First-principles data

When tetragonal ditungsten boride (I4/mcm) is calculated with GGA-PBEsol, the density of states N(E) averaged over approximately EF ± 0.2 eV is 0.571 states/eV per atom.
We ran evGW0@r2SCAN on tetragonal scheelite bismuth orthovanadate (uniaxial strain ∥ [001]: +2%, transverse dimensions constant) and found that its calculated Eg^dir is 3.904 eV.